Simulation summary

amorphous In-Zn-O with In:Zn = 1:5, Zn atom (bonded to 4 O; 2.17 Å from the defect) at an O vacancy holding one H (charge +1; as H on metal; the missing O was bonded to 4 Zn; nearest metals Zn at 1.9 Å, Zn at 2.0 Å, Zn at 2.2 Å, Zn at 2.3 Å and Zn at 2.7 Å) by DFT-r2SCAN (remark: such values missed their lab check; a learned potential made the glass; the sign means little, as η is near 1) → nuclear quadrupole coupling constant C_Q of ⁶⁷Zn 14.4 MHz, electric-field-gradient (EFG) asymmetry η 0.99